* hexagonal HfB2 in P6/mmm, hexagonal, migration of the Cl interstitial, in the slowest direction, within the (001) plane: r²SCAN+rVV10 + harmonic transition-state theory on rescaled r²SCAN geometries and vibrations (remark: not checked against measurements; most of the impurity would be trapped at vacancies, so a measured diffusivity would be lower) log10 of the diffusion coefficient in m²/s at 100 °C -21.5, log10 of the diffusion coefficient in m²/s at 400 °C -15.0, log10 of the diffusion coefficient in m²/s at 800 °C -12.0, apparent activation energy of the diffusion coefficient at 400 °C 1.07 eV, common logarithm of the diffusion frequency factor D₀ in m²/s at 400 °C -7.0
* cubic NiSi2 in Fm-3m, cubic, migration of the N interstitial: r²SCAN + harmonic transition-state theory (remark: not checked against measurements) log10 of the diffusion coefficient in m²/s at 100 °C -11.0, log10 of the diffusion coefficient in m²/s at 400 °C -8.9, log10 of the diffusion coefficient in m²/s at 800 °C -8.1, apparent activation energy of the diffusion coefficient at 400 °C 0.32 eV, common logarithm of the diffusion frequency factor D₀ in m²/s at 400 °C -6.5
* cubic Fe in Im-3m, cubic, migration of the Cl interstitial, ferromagnetic: RPBE + harmonic transition-state theory (remark: not checked against measurements; the small cell strains the interstitial, raising its energy; the small cell strains the saddle, raising its energy; most of the impurity would be trapped at vacancies, so a measured diffusivity would be lower) log10 of the diffusion coefficient in m²/s at 100 °C -9.5, log10 of the diffusion coefficient in m²/s at 400 °C -8.4, log10 of the diffusion coefficient in m²/s at 800 °C -7.9, apparent activation energy of the diffusion coefficient at 400 °C 0.18 eV, common logarithm of the diffusion frequency factor D₀ in m²/s at 400 °C -7.0
* trigonal Ta2N in P-31m, trigonal, migration of the C interstitial, at rest C takes a site of N and pushes that atom out, in the slowest direction, along [001]: RPBE + harmonic transition-state theory on rescaled r²SCAN geometries and vibrations (remark: not checked against measurements; the lowest interstitial has a host atom off its site, which may take a high barrier to reach; in the undisturbed crystal it would dissolve less, bind to vacancies more strongly and perhaps move faster; reaching this path from the most stable site may cost more) log10 of the diffusion coefficient in m²/s at 100 °C -54.1, log10 of the diffusion coefficient in m²/s at 400 °C -32.7, log10 of the diffusion coefficient in m²/s at 800 °C -22.9, apparent activation energy of the diffusion coefficient at 400 °C 3.54 eV, common logarithm of the diffusion frequency factor D₀ in m²/s at 400 °C -6.2